DFT results

compound & space group & case & theory & E_vac − E_VBM [eV] \\
\hline
monoclinic TiSnS4(001) slab & P21/c, #14 & 9.1 Å thick film & N12 & 5.19 \\
monoclinic CoTeI & C2/m, #12 & nanosheet, 1 layer thick & DFT (LDA) & 5.02 \\
monoclinic Pb5S2I6 & C2/m, #12 & nanosheet, 3 layers thick & HSE12s & 6.35 \\
monoclinic InGa2AlO6(110) slab & C2/c, #15 & 13.0 Å thick film & DFT-PBEsol & 6.76 \\
orthorhombic NaAuO2(100) slab & Cmcm, #63 & 5.4 Å thick film & DFT (LDA) & 4.68 \\
Ga5N2P2As & Imm2 & (100) surface, 5.5 Å film & HISS & 5.35 \\
orthorhombic Ca3InN3(001) slab & Cmcm, #63 & 12.5 Å thick film & TM & 3.57 \\
RaAs2O6 & P-31m & (10-11) surface, 7.0 Å film & DFT-r2SCAN & 6.16 \\